DFT results

Q: What does r2SCAN+rVV10 give for indium bismuthide in No. 186?
A: The crystal density is 7.11 g/cm^3, the energy above the lowest-energy combination of other phases is 15 meV/atom, the cohesion energy is 2.62 eV per atom and the total density of states (TDOS) at E_F is 0.02 per eV per atom.

Q: What does r2SCAN give for La3Au5Si2 in P21/m?
A: The crystal density is 10.43 g/cm^3, the energy above the lowest-energy combination of other phases is 47 meV/atom, the cohesion energy is 4.65 eV per atom and the total density of states (TDOS) at E_F is 0.58 per eV per atom.

Q: What does r2SCAN give for PtMn2SrTe6 in No. 164?
A: The crystal density is 6.63 g/cm^3, the energy above the lowest-energy combination of other phases is 130 meV/atom, the cohesion energy is 3.40 eV per atom and the total density of states (TDOS) at E_F is 0.33 per eV per atom.

Task: estimate the r2SCAN+rVV10 result for Ru2CuOI6 in No. 12.
Answer: crystal density 5.65 g/cm^3, energy above the lowest-energy combination of other phases 110 meV/atom and cohesion energy 3.12 eV per atom